transition-state theory on r2SCAN+rVV10 gives the etch step (*O)3SiF + HF(g) → (*O)2SiF2 + *OH (HF breaking the Si-O back bond) on α-quartz SiO2(10-10) with 7.6 vicinal silanols per nm² (1.31 nm² cell) (remark: this method missed its lab check on barriers; a lower path may exist) a base-10 logarithm of the reaction rate in s⁻¹ per unoccupied site, starting from the gaseous reactant at 1 Torr and 250 °C of -7.7, a base-10 logarithm of the reaction rate in s⁻¹ per unoccupied site, starting from the gaseous reactant at 1 Torr and 600 °C of -3.7, a log10 of the forward rate constant (s⁻¹) at 25 °C, starting from the adsorbed reactant of -16.6, a log10 of the forward rate constant (s⁻¹) at 250 °C, starting from the adsorbed reactant of -4.2 and a log10 of the forward rate constant (s⁻¹) at 600 °C, starting from the adsorbed reactant of 2.3.
transition-state theory on RPBE//r2SCAN+rVV10 gives the reaction NH2N(CH3)2(g) → NH2* + N(CH3)2* (dissociative adsorption; NH2 goes to the N atom and N(CH3)2 to the Ga atom) at two top atoms that face each other across a trough (bare Ga and bare N) on clean GaN(10-10) (1.32 nm² cell) (remark: r2SCAN+rVV10 missed its lab check on barriers) a log₁₀ of the rate of crossing the barrier from the gas, per free site, in s⁻¹, at p = 1 Torr and T = 700 °C of -5.1, a log₁₀ of the rate of crossing the barrier from the gas, per free site, in s⁻¹, at p = 1 Torr and T = 900 °C of -3.9, a log₁₀ of the rate of crossing the barrier from the gas, per free site, in s⁻¹, at p = 1 Torr and T = 1100 °C of -3.0, a base-10 logarithm of the rate constant (s⁻¹) at 700 °C, with the adsorbed state as the initial state of 3.5, a base-10 logarithm of the rate constant (s⁻¹) at 900 °C, with the adsorbed state as the initial state of 5.4 and a base-10 logarithm of the rate constant (s⁻¹) at 1100 °C, with the adsorbed state as the initial state of 6.8.